DFT results

At the DFT-r2SCAN level, the Ga2AsSb(001)/YRh interface shows an interface energy of -0.29 J/m².
At the DFT-r2SCAN level, the BAs(110)/TiN interface shows an interface energy of 2.53 J/m².
At the DFT-r2SCAN level, the AlGaN2(10-10)/TaSi2 interface shows an interface energy of 1.88 J/m².
At the DFT-r2SCAN level, the GaN(0001)/CaMg2 interface shows an interface energy of 0.70 J/m².
At the DFT-r2SCAN level, the Ge(111)/RhBi interface shows an interface energy of 0.07 J/m².
At the DFT-r2SCAN level, the GaAs(110)/SrGe interface shows an interface energy of 0.06 J/m².
At the DFT-r2SCAN level, the GaN(0001)/ScSb interface shows an interface energy of 0.18 J/m².
At the DFT-r2SCAN level, the ZnTe(110)/Be interface shows an interface energy of 1.81 J/m².